First-principles data

When Ge3SiO8 (P-4) is calculated with DFT (r2SCAN), the net spin moment is 0.00 μB/atom.
We ran HSE06+D3 on trifluorosulfonium tetrafluoroborate ((SF₃)(BF₄)) (R3) and found that its calculated bandgap is 7.87 eV.
We ran r2SCAN, from the Fermi surface on HgTiS₂ (P6₃/mmc) and found that its mean plasma frequency is 1.87 eV.
When Mn₂TiO₆ (C2/m) is calculated with DFT (r2SCAN), the E_f is -2.42 eV/atom.
When TlBa3N3 (P63/m) is calculated with DFT (r2SCAN), the shear modulus of elasticity is 29 GPa and the Young modulus is 73 GPa.
We ran DFT (r2SCAN) on Ho₅Fe₁₈CoAs₁₂ (P6̄2m) (remark: 4f moments left out) and found that its net spin moment is 0.00 μB/atom.
When La₃RuN₅ (I4/mcm) is calculated with r2SCAN+rVV10, the average volume per atom is 15.2 Å³ per atom.
We ran DFT (r2SCAN) on ScSbO₄ (100) (Cmmm) and found that its ionization energy is 7.72 eV.
When CaHf₄TiCo₄PtSb₆ (P3m1) is calculated with DFT (r2SCAN), the shear modulus of elasticity is 67 GPa and the Young modulus is 169 GPa.
We ran r2SCAN+rVV10 on the (10-1) surface of Cs4Te3S3 (P21) and found that its surface energy γ is 0.25 J m-2.
We ran DFT (r2SCAN) on Re₇Os₂Pt (Amm2) and found that its crystallographic density D_x is 21.47 g/cc, its decomposition energy ΔE_d (compound minus competing phases) is 36 meV atom⁻¹, its E_coh per atom is 7.59 eV/atom and its D(E_F) is 0.67 per eV per atom.
When TiSnO4 (Cmmm) is calculated with DFT (r2SCAN), the E_f is -2.57 eV/atom.